{"formula": "HfTaC2", "sg": "P4/mmm, No. 123", "xc": "PET-MAD-S 1.6 (machine-learned potential)", "elastic modulus C44 [GPa]": 118.9, "ν (Hill average)": 0.230}
{"formula": "(11-20)-oriented InBPSb surface", "sg": "P3m1, No. 156", "case": "3.9-Å-thick slab", "xc": "PBE+D3", "remark": "doubtful: it includes the strain energy of another functional's geometry", "surface energy [J m⁻²]": 0.6}
{"formula": "TiSiC2", "sg": "R3m, No. 160", "case": "In_Si, 1 out of 7", "xc": "PBEsol", "remark": "doubtful", "total magnetization of the cell [μB]": 0.387, "maximum local spin moment [μB]": 0.025}
{"formula": "LiAg3", "sg": "P63/mmc", "xc": "r2SCAN", "unit cell dimension a [angstrom]": 5.711, "c lattice constant [angstrom]": 4.697}
{"formula": "HfNbS4", "sg": "P-3m1, No. 164", "case": "neutral Vac_S (next to 3 Hf), supercell of 24 atoms", "xc": "PBE+D3(BJ)", "mean density of states in a window of roughly ±0.4 eV centred on EF [states/eV per atom]": 0.521}
{"formula": "(10-10)-oriented LaPtIn surface", "sg": "P-62m, No. 189", "case": "13.4-Å-thick slab", "xc": "r²SCAN+SOC", "mean density of states in a window of roughly ±0.2 eV centred on EF [states/eV per atom]": 0.726}
{"formula": "MnFeCo3Ni3", "sg": "P4mm, No. 99", "xc": "MACE-MPA-0 (machine-learned potential)", "elastic modulus C44 [GPa]": 122.8, "ν (Hill average)": 0.285}
{"formula": "CoFe", "case": "(010) thin film, thickness ≈ 8 Å, indexed as {110} in the underlying cubic cell, Mn substituted for the outermost Fe", "xc": "PBEsol", "average nearest-neighbor distance [angstrom]": 2.374, "thickness d from the bottommost to the topmost atom [angstrom]": 6.225, "shortest interatomic distance between a substituted site and the remainder of the film [angstrom]": 2.425}
{"formula": "(0001)-oriented Mn3Sn surface", "sg": "P6_3/mmc, No. 194", "case": "8.5-Å-thick slab", "xc": "PBE", "mean density of states in a window of roughly ±0.2 eV centred on EF [states/eV per atom]": 1.071, "spin polarization near EF [%]": -5.69, "maximum local spin moment [μB]": 2.668}
{"formula": "Zr2PtNiSn2", "sg": "R3m", "case": "(11-20) surface, 6.7 Å film", "xc": "MACE-MPA-0 (machine-learned potential)", "surface energy [J m⁻²]": 1.5}
{"formula": "NiCdSn2", "case": "(10-10) thin film, thickness: approx. 7 Å, indexing: ordered cell", "xc": "PBEsol", "work function φ [eV]": 4.2}
{"formula": "ordered Cd0.5Hg0.5Te", "sg": "P3m1, No. 156", "case": "neutral Vac_Te (next to 3 Cd and 1 Hg), supercell of 36 atoms", "xc": "PBEsol", "average displacement of first-nearest-neighbor atoms away from the defect site [angstrom]": -0.648, "largest displacement magnitude among host-lattice atoms [angstrom]": 3.827}
{"formula": "Heusler NbRu2Al", "case": "Zn_Al, 1 out of 8", "xc": "r2SCAN", "unit cell dimension a [angstrom]": 6.155, "mean dopant–neighbour distance over the 8 closest atoms [angstrom]": 2.687, "atomic volume change ΔΩ/Ω0 [%]": -0.024}
{"formula": "wurtzite AlP", "sg": "P63mc", "case": "(10-10) surface, 13.4 Å film", "xc": "PET-MAD-S 1.6+D3(BJ) (machine-learned potential)", "surface energy [J m⁻²]": 1.1}
{"formula": "GeBi2S2Te2", "sg": "R3m", "xc": "HSE06", "remark": "doubtful: the gap is so narrow that the bands may be crossed or inverted", "theoretical band-gap energy [eV]": 0.1}
{"formula": "ordered W0.75Mo0.25Se1.5Te0.5", "sg": "P3m1, No. 156", "case": "As_Se (site 1 of 6), 1 out of 18", "xc": "PBE+D3(BJ)", "unit cell dimension a [angstrom]": 3.335, "c lattice constant [angstrom]": 25.88, "mean dopant–neighbour distance over the 3 closest atoms [angstrom]": 2.536, "atomic volume change ΔΩ/Ω0 [%]": -0.422}
{"formula": "In2S3", "sg": "R-3c", "case": "(0001) surface, 5.9 Å film", "xc": "PBE", "valence band maximum below the vacuum level [eV]": 5.9}
{"formula": "B2 MgLi", "sg": "Pm-3m, No. 221", "xc": "PBEsol", "ΔEf [eV/atom]": -0.1}
{"formula": "(100)-oriented MgIn3 surface", "sg": "I4/mmm, No. 139", "case": "9.2-Å-thick slab", "xc": "PBE+D3(BJ)", "mean density of states in a window of roughly ±0.2 eV centred on EF [states/eV per atom]": 0.490}
{"formula": "GaN", "expt.": "a = 3.18, c = 5.16 Å, density = 6.1 g/cm³ (298 K)", "xc": "PBEsol", "unit cell dimension a [angstrom]": 3.181, "c lattice constant [angstrom]": 5.183, "ρ [g/cm3]": 6.120, "average nearest-neighbor distance [angstrom]": 1.945, "average distance d_avg from Ga to the 4 nearest atoms [angstrom]": 1.947}
{"formula": "(010)-oriented ZrGa2-type TiAl2 surface", "case": "18.1-Å-thick slab", "xc": "PBEsol", "work function φ [eV]": 4.3}
{"formula": "(11-20)-oriented ordered Ga0.5Al0.5N surface", "sg": "P3m1, No. 156", "case": "4.7-Å-thick slab", "xc": "LDA", "average nearest-neighbor distance [angstrom]": 1.833, "slab thickness d between the centres of the outermost atoms [angstrom]": 3.224, "shortest interatomic contact [angstrom]": 1.777}
{"formula": "InAs", "case": "(110) thin film, thickness of about 9 Å, with substitution of the outermost As by Sb", "xc": "PBE", "conduction band minimum below the vacuum level [eV]": 3.9}
{"formula": "ordered In0.5Ga0.5P0.5As0.5", "sg": "R3m, No. 160", "case": "neutral In_As, 28-site supercell, all Δμ = 0 relative to the elemental phases", "xc": "SevenNet-0+D3(BJ) (machine-learned potential)", "E_form [eV]": 1.5}
{"formula": "(010)-oriented SnGeSi surface", "sg": "Cm, No. 8", "case": "6.3 Å thick hydrogen-passivated film", "xc": "HSE06", "theoretical lowest direct band-gap energy E_dir [eV]": 2.117}
{"formula": "ordered Si0.5Sn0.5", "sg": "Ama2, No. 40", "case": "As_Si (3-fold site), 1 out of 16", "xc": "PBE", "mean density of states in a window of roughly ±0.4 eV centred on EF [states/eV per atom]": 0.402}
{"formula": "InGa2Sb3", "sg": "Imm2, No. 44", "xc": "PET-MAD-S 1.6+D3(BJ) (machine-learned potential)", "lowest optical-branch frequency at the BZ center (negative for an imaginary mode) [1/cm]": 48.61}
{"formula": "ZrSnSe4", "sg": "P2/m, No. 10", "xc": "PET-OMAD-S (machine-learned potential)", "remark": "doubtful: it includes the strain energy of another functional's geometry", "ΔEf [eV/atom]": -0.8}
{"formula": "Cd6Te5S", "sg": "P31m", "xc": "PBEsol", "CBM effective mass [m_0]": 0.06}
{"formula": "Sb2Te3", "sg": "Pnma, No. 62", "case": "freestanding sheet, layer count 1", "xc": "PBE+D3(BJ)", "conduction band minimum below the vacuum level [eV]": 4.0}
{"formula": "CaPbTi2O6", "sg": "Pmm2, No. 25", "xc": "HSE06", "theoretical band-gap energy [eV]": 3.9}
{"formula": "InSe", "sg": "R3m, No. 160", "case": "freestanding sheet, 2 monolayers", "xc": "PBE+D3(BJ)", "cleaving energy [J m⁻²]": 0.3}